First-principles data

r²SCAN predicts that a neutral S antisite on the Sn site (S_Sn) in Ag2CdS2Se2Sn (C2) (32-atom cell, μi = μi(pure element)) has an E_form of 3.5 eV.